{"formula": "cubic HfAuCuZn", "sg": "F-43m", "xc": "DFT-PBEsol", "lowest optical phonon at the zone centre (negative if imaginary) [cm⁻¹]": 109.0}
{"formula": "Ga3AlN3Sb", "sg": "Cm", "xc": "DFT (r2SCAN)", "volume [Å³/atom]": 14.5}
{"formula": "orthorhombic TaVGa2", "sg": "Amm2", "case": "(001) in-plane biaxial strain of +0.8%", "xc": "DFT-PBEsol", "volume [Å³/atom]": 15.2}
{"formula": "hexagonal Y2AgAuTe", "sg": "P-6m2", "case": "at 3 GPa", "xc": "HISS", "remark": "without LO-TO splitting", "highest zone-center phonon [cm-1]": 207}
{"formula": "rhombohedral Sr2Cu3Ge", "sg": "R-3m", "xc": "DFT-PBEsol", "lowest optical phonon at the zone centre (negative if imaginary) [cm⁻¹]": 62.31}
{"formula": "monoclinic Hf2TaV3C4", "sg": "C2", "xc": "PET-MAD-S 1.6 (machine-learned potential)", "formation energy [eV/atom]": -0.76}
{"formula": "orthorhombic ScInZr2B4", "sg": "Cmmm", "xc": "hybrid DFT (HSE06)", "remark": "without LO-TO splitting", "highest zone-center phonon [cm-1]": 514}
{"formula": "Ta3Pd2", "sg": "I4/mmm", "xc": "hybrid DFT (HSE06)", "remark": "without LO-TO splitting", "highest zone-center phonon [cm-1]": 195}
{"formula": "orthorhombic VC (vanadium monocarbide)", "sg": "Cmcm", "case": "fixed VB cell", "xc": "DFT (r2SCAN)", "lowest optical phonon at the zone centre (negative if imaginary) [cm⁻¹]": -142.7}
{"formula": "orthorhombic ScGa2AlN4", "sg": "Cmmm", "case": "(010) in-plane biaxial strain of +1%", "xc": "DFT (r2SCAN)", "remark": "without LO-TO splitting", "highest zone-center phonon [cm-1]": 700}
{"formula": "rhombohedral Ga2Al3PSb4", "sg": "R3m", "xc": "hybrid DFT (HSE06)", "volume [Å³/atom]": 27.3}
{"formula": "rhombohedral GaAl2BAs4", "sg": "R3m", "xc": "DFT (r2SCAN)", "hole mass (harmonic mean over directions) [m_e]": 0.179}
{"formula": "tetragonal CsIF", "sg": "I4/mmm", "xc": "DFT-PBEsol", "lowest optical phonon at the zone centre (negative if imaginary) [cm⁻¹]": 31.64, "mean electronic relative permittivity": 3.247, "long-wavelength refractive index (mean over directions)": 1.802}
{"formula": "tetragonal Li2CdPbO4", "sg": "I-42m", "xc": "SevenNet-0 (machine-learned potential)", "remark": "doubtful: it relaxed to a cell whose proportions differ from the given one's by over 8%", "formation energy [eV/atom]": -1.35}
{"formula": "CuIn3As2Se2", "sg": "P-4m2", "xc": "PET-OMAD-S (machine-learned potential)", "remark": "without LO-TO splitting", "highest zone-center phonon [cm-1]": 221}
{"formula": "rhombohedral Ba3SiS4O", "sg": "R3m", "xc": "MN12-SX", "calculated band gap [eV]": 3.56}